Within DFT-HSE06, Cd substituting for Cu (site 3 of 3) in AgCu3Zn4 [P4/mmm] (1 in 12) is found to have a density of states within about 0.4 eV of the Fermi energy of 0.211 states/eV per atom.
Within r2SCAN+rVV10, ScHfPd4Si2 [No. 38] is found to have a density of states within about 0.4 eV of the Fermi energy of 0.442 states/eV per atom.
Cd on the Pd site (Cd_Pd) in pyrite-type PdSe2 (on 1 of 8 sublattice sites) was studied in DFT-r2SCAN, where its density of states within about 0.4 eV of the Fermi energy equals 0.522 states/eV per atom.
The neutral Ti vacancy (V_Ti) (site 3 of 4) in Ti7CN6 [No. 12] (periodic cell with 42 atoms) was studied in HSEsol, where its density of states within about 0.4 eV of the Fermi energy equals 0.246 states/eV per atom.
Sr4ZnIn [No. 123] was studied in DFT-r2SCAN, where its density of states within about 0.4 eV of the Fermi energy equals 0.756 states/eV per atom.
Al on the Pt site (Al_Pt) in MoPtNi2 [No. 62] (on 1 of 8 sublattice sites) was studied in DFT-HSE06, where its density of states within about 0.4 eV of the Fermi energy equals 0.501 states/eV per atom.
Within HSE03, the neutral Ca vacancy (V_Ca) in CaPdNiAl5 [No. 44] (periodic cell with 32 atoms) is found to have a density of states within about 0.4 eV of the Fermi energy of 0.339 states/eV per atom.
TiNb3C2P2 [No. 156] was studied in HSEsol, where its density of states within about 0.4 eV of the Fermi energy equals 0.220 states/eV per atom.
Within r2SCAN+SOC, As on the P site (As_P) in Pa3P4 [No. 220] (on 1 of 16 sublattice sites) is found to have a density of states within about 0.4 eV of the Fermi energy of 1.461 states/eV per atom.
Within DFT-PBEsol, Sb substituting for Se in Sc4SeTe5 [C2/m] (1 in 4) (remark: doubtful: it relaxed to a cell whose proportions differ from the given one's by over 8%) is found to have a density of states within about 0.4 eV of the Fermi energy of 0.274 states/eV per atom.
Ni on the Ru site (Ni_Ru) in Ru3Ir [No. 194] (on 1 of 18 sublattice sites) was studied in GAM, where its density of states within about 0.4 eV of the Fermi energy equals 0.972 states/eV per atom.
Within DFT-HSE06, Se on the P site (Se_P) in Y8As4P3S [No. 166] (on 1 of 6 sublattice sites) is found to have a density of states within about 0.4 eV of the Fermi energy of 0.171 states/eV per atom.
Hf on the Sc site (Hf_Sc) (site 2 of 2) in Sc6GeSe2S3 [No. 12] (on 1 of 18 sublattice sites) was studied in DFT-PBEsol, where its density of states within about 0.4 eV of the Fermi energy equals 0.434 states/eV per atom.
Hf4Cr3C2N5 [No. 160] was studied in DFT-r2SCAN, where its density of states within about 0.4 eV of the Fermi energy equals 0.310 states/eV per atom, its DOS spin polarization near E_F equals 27.56 % and its largest on-site spin moment equals 2.580 Bohr magnetons.
Within r2SCAN+SOC, the neutral Al vacancy (V_Al) (site 1 of 3) in WAl3 [No. 25] (periodic cell with 32 atoms) is found to have a density of states within about 0.4 eV of the Fermi energy of 0.364 states/eV per atom.
Within SCAN+rVV10, neutral antisite Ag on the Al sublattice (Ag_Al) in BaAg2AlSe4 [No. 23] (periodic cell with 32 atoms) is found to have a density of states within about 0.4 eV of the Fermi energy of 0.391 states/eV per atom.